* ordered In0.4Ga0.6N [I-4m2]: HSE06 volume 13 Å^3/atom
* V4SnTe8 [F-43m]: r2SCAN (remark: doubtful) lowest optical phonon frequency at Γ (imaginary shown as negative) -455.6 cm⁻¹